bare Ru(0001) against SiOCH (modelled by methylated amorphous SiO₂ with 2.8 Si-CH₃ and 1.4 OH per nm²), initial uptake of bis(ethylcyclopentadienyl)ruthenium after the inhibitor aniline (100 Pa; a layer with a one-molecule gap in each cell wherever it stays), precursor pressure at the surface 10 Pa by transition-state theory on optB88-vdW//r2SCAN+rVV10 (no better than guessing on published processes) (remark: r2SCAN+rVV10 missed its lab check on sticking probabilities; first steps on ideal surfaces, not a film's selectivity; one patch of a glass that a learned potential made; the limits are for a further step that takes 1 s or no time; the slab may have a lower form; this approach missed its lab check on selectivity; uptake on Ru(0001) may be too high; uptake on SiOCH is rough) -> lower limit of log_10[R_uptake(Ru(0001))/R_uptake(SiOCH)] at 150 °C 14.4, upper bound for the uptake rate on Ru(0001) relative to that on SiOCH, as log10, at 150 °C 18.1